Computed values

Formula & Space group & Method & D(E) averaged from about 0.2 eV below to about 0.2 eV above E$_F$ [states/eV per atom] & ⟨v$_F$⟩ [10⁵ m/s] & C11 [GPa] & C12 [GPa] & C13 [GPa] & C33 [GPa] \\
\hline
HfCu$_2$Zn & P4/mmm, No. 123 & DFT-r2SCAN & 0.634 & 5.114 & 128.5 & 140.2 & 121.5 & 172.7 \\